First-principles data

[optB88-vdW] Ta5NbAs3P3 (P3m1), V_As× defect (site 2 of 3), 36-site supercell: electronic density of states near the Fermi level (within about 0.4 eV) = 0.296 states/eV per atom
[r2SCAN meta-GGA] La4Ag3Zn (P4/mmm), In_Zn defect, on 1 of 4 sublattice sites: lattice parameter a = 3.817 Å, unit-cell edge length c = 15.21 Å, average of the 8 shortest interatomic distances from the doping site = 3.359 Å, relative change in mean atomic volume = 0.867 %
[r2SCAN meta-GGA] Nb2MoRu (Fm-3m), W substituting for Mo, 1 in 8: lattice parameter a = 6.376 Å, average of the 8 shortest interatomic distances from the doping site = 2.765 Å, relative change in mean atomic volume = 0.081 %
[r2SCAN meta-GGA] tetragonal AgGaS2, Te_Ag defect, 25% Te doping: total magnetic moment per cell = 1 μB, largest single-site spin moment (m_max) = 0.377 μB
[r2SCAN meta-GGA] SrAg5 (F-43m), O_i× defect, 24-site supercell: electronic density of states near the Fermi level (within about 0.4 eV) = 0.330 states/eV per atom
[DFT-LDA] InGaSSe (Pmn21), (100)-oriented surface, film thickness 3.9 Å: theoretical electronic band gap = 1.00 eV
[PET-OMat-S (machine-learned potential)] Hf2Mn3Fe (P63/mmc) (remark: without LO-TO splitting): top zone-centre optical mode = 306 cm⁻¹
[DFT-LDA] K2NbCl6 (P4/mnc), I_Cl defect (1-fold site), on 1 of 24 sublattice sites: electronic density of states near the Fermi level (within about 0.4 eV) = 0.796 states/eV per atom